Simulation summary

r2SCAN on HSE06 geometries predicts that a pair made of a substitutional Au impurity and a substitutional B impurity (AuSi–BSi) in Si (charge +1, spin 1/2, about C3v symmetry, nucleus: Si with 4 Si at 2.35 to 2.39 Å, 3.61 Å from the atom with the most spin, mean of 3 alike) (remark: sensitive to the k-mesh) has a site spin magnetisation (Voronoi-cell integration) of 0.045 electrons.
r2SCAN on HSE06 geometries predicts that a pair made of an O-on-C substitution and a C vacancy (OC–VC) in 4H-SiC (4H polytype, charge -1, spin 1/2, on the hexagonal site of C and the quasi-cubic site of C, about Cs symmetry, nucleus: C with 4 Si at 1.88 to 1.97 Å, 4.01 Å from the atom with the most spin, mean of 2 alike) has a site spin magnetisation (Voronoi-cell integration) of 0.037 electrons.